Computed values

| Formula | Space group | Case | Method | Remark | Result |
|---|---|---|---|---|---|
| Mo2RuAl | P4mm | on the lattice of Mo2RuCu | optB88-vdW | - | N(E) within ~0.2 eV of EF 0.761 states/eV per atom; mean Fermi velocity ⟨vF⟩ 3.352 10⁵ m/s |
| Zr2Co2FeNi | C2/m | fixed Zr2Co2NiPd cell | LDA | - | N(E) within ~0.2 eV of EF 1.065 states/eV per atom; spin polarisation near the Fermi level -25.24 %; maximum atom-resolved spin moment 1.675 μ_B |
| BaIn4Ge2Si | P4/mmm | - | HSE03 | - | N(E) within ~0.2 eV of EF 0.370 states/eV per atom |
| TiAlTa2C4 | P2/m | - | PBEsol | - | N(E) within ~0.2 eV of EF 0.212 states/eV per atom; Voigt–Reuss–Hill shear modulus 194.2 GPa; Hill-averaged Young's modulus 474.0 GPa; ν_VRH 0.221; vL (polycrystal) 7.472 km/s; isotropic aggregate VS 4.474 km/s |
| MoSi2C3 | P3m1 | - | EV93 | - | N(E) within ~0.2 eV of EF 0.231 states/eV per atom; direction-averaged ωp 2.425 eV; Drude plasma frequency for light polarized in the basal plane 2.848 eV; intraband plasma frequency ωp (E ∥ c) 1.189 eV; ρ0λ averaged over transport directions 29.98 10⁻¹⁶ Ω m²; in-plane ρ0 × λ (⊥ c) 21.64 10⁻¹⁶ Ω m² |
| IrRuCu2Al4 | Cmm2 | - | r²SCAN | - | N(E) within ~0.2 eV of EF 0.319 states/eV per atom |
| TaNb2C | P63/mmc | - | OFR2 | - | N(E) within ~0.2 eV of EF 0.974 states/eV per atom |
| HfCrAg | P4/nmm | fixed HfNbAg cell | BLYP | - | N(E) within ~0.2 eV of EF 0.963 states/eV per atom |
| W2AuPd3 | Pmm2 | - | LDA | - | N(E) within ~0.2 eV of EF 0.531 states/eV per atom |
| HfNi4Au | F-43m | - | HSE06 | - | N(E) within ~0.2 eV of EF 0.420 states/eV per atom; Voigt–Reuss–Hill shear modulus 95.13 GPa; Hill-averaged Young's modulus 246.8 GPa; elastic stiffness constant C11 314.0 GPa; elastic stiffness constant C12 147.0 GPa; elastic stiffness constant C44 103.8 GPa |
| Cr3N | P6322 | - | r²SCAN | - | N(E) within ~0.2 eV of EF 0.893 states/eV per atom |
| ordered YZn2Al0.5Ga1.5 | C222 | - | r²SCAN | - | N(E) within ~0.2 eV of EF 0.208 states/eV per atom |
| Ru | R-3m | - | rev-vdW-DF2 | - | N(E) within ~0.2 eV of EF 0.892 states/eV per atom; mean Fermi velocity ⟨vF⟩ 5.403 10⁵ m/s |
| VPd2Au | P4/mmm | - | mBEEF | - | N(E) within ~0.2 eV of EF 0.826 states/eV per atom; mean Fermi velocity ⟨vF⟩ 4.393 10⁵ m/s |
| PtAg3 | Pm-3m | uniaxially strained by +1% along [001] | rSCAN | - | N(E) within ~0.2 eV of EF 0.293 states/eV per atom; mean Fermi velocity ⟨vF⟩ 9.786 10⁵ m/s; E_strained − E_unstrained 0.331 meV atom⁻¹; uniaxial stress (tension positive) 0.756 GPa |
| Ni3In | Pm-3m | -1% uniaxial strain along [110] | r²SCAN+rVV10 | - | N(E) within ~0.2 eV of EF 0.684 states/eV per atom; mean Fermi velocity ⟨vF⟩ 2.986 10⁵ m/s; spin polarisation near the Fermi level -64.17 %; maximum atom-resolved spin moment 0.355 μ_B; E_strained − E_unstrained 0.853 meV atom⁻¹; uniaxial stress (tension positive) -2.257 GPa |
| Sb4GaNAs4 | I-4 | - | PBEsol | - | N(E) within ~0.2 eV of EF 0.223 states/eV per atom |
| CaHg2 | Imma | - | r²SCAN | doubtful | N(E) within ~0.2 eV of EF 0.443 states/eV per atom |
| Rh5Ag | P4/mmm | 4 GPa | SG4 | - | N(E) within ~0.2 eV of EF 1.269 states/eV per atom |
| Mg3Cu3In | R-3m | - | HSE06 | doubtful | N(E) within ~0.2 eV of EF 0.312 states/eV per atom |
| Ca2CuO3 | Immm | uniaxially strained by +1% along [001] | LDA | - | N(E) within ~0.2 eV of EF 0.122 states/eV per atom |
| Ta5Cu | Cmmm | - | r²SCAN+SOC | - | N(E) within ~0.2 eV of EF 1.058 states/eV per atom |
| MoN | P63/mmc | (10-10) in-plane biaxial strain of +2.4% | LAK | - | N(E) within ~0.2 eV of EF 0.364 states/eV per atom |
| InBSb2 | P-4m2 | ε = +1.6% along [001], all other strain components zero | HSE06 | - | N(E) within ~0.2 eV of EF 0.040 states/eV per atom |